Calculated properties

- H/Ru(0001) (1 ML, fcc hollow), C atom (in a molecule with no bond to the surface; bonded to H and 2 C; one of 5 alike) of intact adsorbed aniline, coverage 0.99 per nm²: PBEsol ΔSCF on r2SCAN+rVV10 geometries (remark: its lab check passed, but had no case like this) binding energy of the C 1s photoemission line (zero at the Fermi level, calibrated using one measured line) 283.89 eV
- (101) surface of α-cristobalite SiO2 bearing 2.4 trimethylsiloxy and 2.4 OH groups per square nanometer, C atom (in CH2; bonded to 2 H, and to C and Si of the surface) of reacted CH2 (turned into C2H5 (with CH3 from the slab, on Si)), coverage 0.61 per nm²: HSE06 ΔSCF on r2SCAN+rVV10 geometries (remark: its lab check passed, but had no case like this; one of several forms of this termination; other products may be lower) C 1s binding energy (referenced to the vacuum level of the adsorbate-free surface, calibrated to one measured line) 288.85 eV
- pristine TiN (100) facet, C atom (in C2H5Zn; bonded to 2 H, C and Zn) of the adsorbed product of the step ZnEt2 → ZnEt* + Et*, coverage 0.86 per nm²: r2SCAN ΔSCF on r2SCAN+rVV10 geometries (remark: its lab check passed, but had no case like this; the product may have lower forms) binding energy of the C 1s photoemission line (zero at the Fermi level, calibrated using one measured line) 283.93 eV
- amorphous Ta2O5 with 4.7 OH per nm², C atom (in C7H12NOZr; bonded to H, 2 C and Zr; one of 5 alike) of the adsorbed product of the step O-Zr(C5H5)(NMe2)2* + H2O → O-Zr(C5H5)(NMe2)(OH)* + HNMe2 (earlier: ZrCp(NMe2)3 binds at O-H and loses NMe2 as HNMe2), coverage 0.79 per nm²: HSE06 ΔSCF on r2SCAN+rVV10 geometries (remark: its lab check passed, but had no case like this; one small patch, and a learned potential made the glass; the surface is metastable, as it has a lower form; the product may have lower forms) C 1s binding energy (referenced to the vacuum level of the adsorbate-free surface, calibrated to one measured line) 289.88 eV
- hydroxylated bixbyite In2O3(111) surface with 3.4 bridging OH groups per nm², C atom (in C6H18N3Sn; bonded to 3 H and N; one of 6 alike) of the adsorbed product of the step O-H* + Sn(NMe2)4 → O-Sn(NMe2)3* + HNMe2, coverage 0.56 per nm²: r2SCAN ΔSCF on r2SCAN+rVV10 geometries (remark: its lab check passed, but had no case like this; the product may have lower forms) C 1s binding energy (referenced to the vacuum level of the adsorbate-free surface, calibrated to one measured line) 290.04 eV
- W(110), with half a layer of O in threefold hollows (2×1), C atom (in C2H5; bonded to 2 H and C, and to 2 W of the surface) of the adsorbed product of the step ZnEt2 → ZnEt* + Et*, coverage 0.88 per nm²: r2SCAN ΔSCF on r2SCAN+rVV10 geometries (remark: its lab check passed, but had no case like this; the product may have lower forms) binding energy of the C 1s photoemission line (zero at the Fermi level, calibrated using one measured line) 283.69 eV
- HfO2(001) (monoclinic, clean surface), C atom (bonded to 3 H and N; one of 2 alike) of intact adsorbed HNMe2, coverage 0.95 per nm²: HSE06 ΔSCF on r2SCAN+rVV10 geometries (remark: its lab check passed, but had no case like this; the surface is metastable, as it has a lower form) C 1s binding energy (referenced to the vacuum level of the adsorbate-free surface, calibrated to one measured line) 291.59 eV
- silicon (100) surface (2×1) whose dimers each carry one hydrogen atom and one NH2 group, with all the groups on the same side of the row, C atom (bonded to 3 H and C; one of 3 alike) of intact adsorbed AlEt3, coverage 0.85 per nm²: HSE06 ΔSCF on r2SCAN+rVV10 geometries (remark: its lab check passed, but had no case like this) C 1s binding energy (referenced to the vacuum level of the adsorbate-free surface, calibrated to one measured line) 288.53 eV
- β-Si3N4(0001) with 6.0 NH2 and 6.0 NH per nm², C atom (in a molecule with no bond to the surface; bonded to N and 2 C; C-N 1.35 Å, C-C 1.39 to 1.41 Å) of intact adsorbed benzotriazole, coverage 0.67 per nm²: HSE06 ΔSCF on r2SCAN+rVV10 geometries (remark: its lab check passed, but had no case like this) C 1s binding energy (referenced to the vacuum level of the adsorbate-free surface, calibrated to one measured line) 290.11 eV
- hydroxylated ZnO(10-10) surface of wurtzite with 3.0 terminal OH, 3.0 bridging OH and 3.0 H2O molecules per nm², C atom (in C2H5Zn; bonded to 3 H and C) of the adsorbed product of the step O-H* + ZnEt2 → O-ZnEt* + C2H6, coverage 0.75 per nm²: PBEsol ΔSCF on r2SCAN+rVV10 geometries (remark: its lab check passed, but had no case like this; the product may have lower forms) C 1s binding energy (referenced to the vacuum level of the adsorbate-free surface, calibrated to one measured line) 289.38 eV
- clean (111) surface of copper, C atom (bonded to 3 H and C; one of 2 alike) of intact adsorbed 3-hexyne, coverage 0.67 per nm²: PBEsol ΔSCF on r2SCAN+rVV10 geometries (remark: its lab check passed, but had no case like this) binding energy of the C 1s photoemission line (zero at the Fermi level, calibrated using one measured line) 284.48 eV
- hydroxyl-terminated hexagonal La2O3(0001) with a surface OH density of 10.0 nm⁻², C atom (in C9H24HfN3; bonded to 3 H and C; one of 3 alike) of the adsorbed product of the step O-H* + Hf(NEtMe)4 → O-Hf(NEtMe)3* + HNEtMe, coverage 0.83 per nm²: PBEsol ΔSCF on r2SCAN+rVV10 geometries (remark: its lab check passed, but had no case like this; one of several forms of this termination; the surface is metastable, as it has a lower form; the product may have lower forms; a little less sure, as it converged slowly) C 1s binding energy (referenced to the vacuum level of the adsorbate-free surface, calibrated to one measured line) 288.80 eV
- hydroxylated m-ZrO2(-111) at a bridging OH coverage of 4.5 nm⁻², C atom (bonded to 3 H and O; one of 4 alike) of intact adsorbed Hf(OMe)4, coverage 0.75 per nm²: HSE06 ΔSCF on r2SCAN+rVV10 geometries (remark: its lab check passed, but had no case like this; a bond of the surface opens) C 1s binding energy (referenced to the vacuum level of the adsorbate-free surface, calibrated to one measured line) 291.29 eV
- clean hexagonal 4H-SiC(11-20), C atom (bonded to H and 2 C; one of 2 alike) of intact adsorbed pyridine, coverage 0.93 per nm²: PBEsol ΔSCF on r2SCAN+rVV10 geometries C 1s binding energy (referenced to the vacuum level of the adsorbate-free surface, calibrated to one measured line) 289.31 eV, ΔE_B(C 1s) relative to the substrate line 1.21 eV
- bare Mo(110), C atom (bonded to H and 2 C, and to 2 Mo of the surface; one of 2 alike) of intact adsorbed (benzene)(1,3-cyclohexadiene)ruthenium, coverage 0.89 per nm²: PBEsol ΔSCF on r2SCAN+rVV10 geometries (remark: its lab check passed, but had no case like this; partly dissociated, with a bond stretched by over 18%) binding energy of the C 1s photoemission line (zero at the Fermi level, calibrated using one measured line) 284.49 eV
- bare Cu2O(111), C atom (in C2H5; bonded to 2 H and C, and to O of the surface) of reacted ZnEt2 (split into C2H5Zn (on Cu and O) and C2H5O (with O from the slab, with no bond to the surface)), coverage 0.81 per nm²: PBEsol ΔSCF on r2SCAN+rVV10 geometries (remark: its lab check passed, but had no case like this; another termination may be more stable; the surface is metastable, as it has a lower form; includes a rearrangement of the slab; other products may be lower; less sure, as electrons probably drifted into a level that the hole pulls down) C 1s binding energy (referenced to the vacuum level of the adsorbate-free surface, calibrated to one measured line) 291.27 eV
- a-Al2O3 (7.2 OH/nm²), C atom (bonded to H and 2 C) of intact adsorbed 2,2,6,6-tetramethyl-3,5-heptanedione (enol), coverage 0.45 per nm²: r2SCAN ΔSCF on r2SCAN+rVV10 geometries (remark: its lab check passed, but had no case like this; one small patch, and a learned potential made the glass; the surface is metastable, as it has a lower form) C 1s binding energy (referenced to the vacuum level of the adsorbate-free surface, calibrated to one measured line) 290.05 eV
- clean (111) surface of iridium, C atom (in C11H10Co2O5; bonded to O and Co, and to Ir of the surface; one of 2 alike) of the adsorbed product of the step CCTBA → CO* + C11H10Co2O5* (CCTBA dissociates at its Co-C bond), coverage 0.98 per nm²: RPBE ΔSCF on r2SCAN+rVV10 geometries (remark: its lab check passed, but had no case like this; the product may have lower forms) binding energy of the C 1s photoemission line (zero at the Fermi level, calibrated using one measured line) 285.51 eV
- bare GaN(10-10), C atom (bonded to O and Mo; one of 5 alike) of intact adsorbed Mo(CO)6, coverage 1.01 per nm²: HSE06 ΔSCF on r2SCAN+rVV10 geometries (remark: its lab check passed, but had no case like this; less sure, as electrons probably drifted into a level that the hole pulls down) C 1s binding energy (referenced to the vacuum level of the adsorbate-free surface, calibrated to one measured line) 292.41 eV
- clean (0001) surface of cobalt, C atom (in CH3; bonded to 3 H, and to 3 Co of the surface) of the adsorbed product of the step OMe* → O* + CH3* (earlier: OMe is adsorbed alone), coverage 1.19 per nm²: RPBE ΔSCF on r2SCAN+rVV10 geometries (remark: the product may have lower forms) binding energy of the C 1s photoemission line (zero at the Fermi level, calibrated using one measured line) 283.70 eV
- adsorbate-free Ge(100) with buckled Ge-Ge dimers in a p(2×2) arrangement, C atom (bonded to 3 H and N; one of 6 alike) of intact adsorbed SiH(NMe2)3, coverage 0.78 per nm²: r2SCAN ΔSCF on r2SCAN+rVV10 geometries (remark: its lab check passed, but had no case like this) C 1s binding energy (referenced to the vacuum level of the adsorbate-free surface, calibrated to one measured line) 292.15 eV
- F-covered anatase TiO2(101) surface with 5.2 nm⁻² terminal and 5.2 nm⁻² bridging F, C atom (bonded to 2 H, O and C) of intact adsorbed EtOH, coverage 0.86 per nm²: r2SCAN ΔSCF on r2SCAN+rVV10 geometries (remark: its lab check passed, but had no case like this) C 1s binding energy (referenced to the vacuum level of the adsorbate-free surface, calibrated to one measured line) 292.86 eV
- clean (111) surface of platinum, C atom (in C9H15Pt; bonded to 3 H and Pt; 5.7 Å above the adsorbate-free surface's top heavy atom) of the adsorbed product of the step Pt(MeCp)Me3 → C9H15Pt* + H* (Pt(MeCp)Me3 dissociates at a C-H bond of the ring's methyl), coverage 0.94 per nm²: PBEsol ΔSCF on r2SCAN+rVV10 geometries (remark: its lab check passed, but had no case like this; the program warned about the relaxation's electronic state; the product may have lower forms; a charge-transfer final state, so the main line may lie higher) binding energy of the C 1s photoemission line (zero at the Fermi level, calibrated using one measured line) 283.86 eV
- hydroxylated rutile SnO2(110) with 4.7 terminal and 4.7 bridging OH per nm², C atom (in CHO2; bonded to H and 2 O) of the adsorbed product of the step OH* + HCOOH → O2CH* + H2O, coverage 0.78 per nm²: PBEsol ΔSCF on r2SCAN+rVV10 geometries (remark: its lab check passed, but had no case like this; the product may have lower forms; less sure, as electrons probably drifted into a level that the hole pulls down) C 1s binding energy (referenced to the vacuum level of the adsorbate-free surface, calibrated to one measured line) 293.69 eV
- bare diamond(100), with symmetric dimers (2×1), C atom (bonded to 2 O and C, and to C of the surface) of intact adsorbed acetic acid, coverage 0.99 per nm²: HSE06 ΔSCF on r2SCAN+rVV10 geometries (remark: a lower magnetic state wasn't used; at best metastable, as a reacted form is lower) C 1s binding energy (referenced to the vacuum level of the adsorbate-free surface, calibrated to one measured line) 293.13 eV, ΔE_B(C 1s) relative to the substrate line 2.13 eV
- pristine Si0.5Ge0.5(100) with buckled dimers in a p(2×2) arrangement, C atom (in C8H13Pt; bonded to H, 2 C and Pt) of reacted Pt(MeCp)Me3 (split into C8H13Pt (on Ge and Si) and CH3 (on Si)), coverage 0.82 per nm²: PBEsol ΔSCF on r2SCAN+rVV10 geometries (remark: its lab check passed, but had no case like this; one random arrangement of the alloy; other products may be lower; less sure, as electrons probably drifted into a level that the hole pulls down) C 1s binding energy (referenced to the vacuum level of the adsorbate-free surface, calibrated to one measured line) 289.29 eV
- hydroxylated β-Ga2O3(010) surface with 5.8 terminal and 5.8 bridging OH groups per nm², C atom (in C2H6Al; bonded to 3 H and Al; C-Al 2.00 Å) of the adsorbed product of the step O-H* + AlMe3 → O-AlMe2* + CH4, coverage 0.73 per nm²: r2SCAN ΔSCF on r2SCAN+rVV10 geometries (remark: its lab check passed, but had no case like this; the product may have lower forms) C 1s binding energy (referenced to the vacuum level of the adsorbate-free surface, calibrated to one measured line) 287.64 eV
- (3OH + H2O)/AlN(0001) with one adsorbate on each top-layer Al, C atom (in C8H26HfN4; bonded to 3 H and N; one of 8 alike) of reacted Hf(NMe2)4 (turned into C8H26HfN4 (with H2 from the slab, on O)), coverage 1.00 per nm²: HSE06 ΔSCF on r2SCAN+rVV10 geometries (remark: its lab check passed, but had no case like this; the slab has an unscreened polarization field; the surface is metastable, as it has a lower form; the slab's own field lowers the top's lines by roughly 0.55 eV against the substrate's; other products may be lower) C 1s binding energy (referenced to the vacuum level of the adsorbate-free surface, calibrated to one measured line) 291.64 eV